Calculated properties

| Formula | Case | Method | Lowest Wiberg bond order from Ru to the ligand's ring N | Highest Wiberg bond order from Ru to the ligand's ring N | Wiberg index W_Ru–OH | Smallest Ru–O(water) Wiberg bond index (WBI) | Greatest Ru–O_w Wiberg index among the water ligands |
|---|---|---|---|---|---|---|---|
| [Ru(C2H3N3)2(OH)(H2O)3]2+ in water | octahedral, doublet, ligand bound by 2 ring N, protonated at ring N ×2; ligand, in any protonation state: 1,2,4-triazole | ωB97M-V/SMD//B3LYP-D4 with no outer waters | 0.46 | 0.49 | 0.78 | 0.27 | 0.29 |